When a surface Si atom (bonded to 3 Si, and to Zn of the adsorbate; 0.2 Å below the adsorbate-free surface's top heavy atom) beside reacted ZnMe2 (split into CH3Zn (on Si) and CH3 (on Si)) on Si(100)-p(2×2) (clean, buckled dimers) (at a coverage of 0.85/nm²) is calculated with r2SCAN ΔSCF on r2SCAN+rVV10 geometries (remark: its lab check passed, but had no case like this; other products may be lower), the Si 2p3/2 binding energy (referenced to the vacuum level of the adsorbate-free surface, calibrated to one measured line) is 103.90 eV, the Si 2p3/2 chemical shift referenced to the substrate's own Si 2p3/2 line is -0.35 eV, the initial-state contribution to the Si 2p3/2 core-level shift relative to the substrate peak is -0.44 eV and the final-state relaxation term in BE(Si 2p3/2) − BE(substrate Si 2p3/2) is 0.09 eV.

When the reaction Al* + 3 F* + 3 Hacac(g) → Al vacancy + Al(acac)3(g) + 3 HF(g) at a top Al atom (originally bonded to 3 O and 3 F) on fluorinated α-Al₂O₃(0001) with 15.3 F/nm² (1.37 nm² supercell) is calculated with r2SCAN+rVV10 (remark: this method missed its lab check on which materials etch), the ΔE_rxn per atom removed (overall reaction) is 3.64 eV.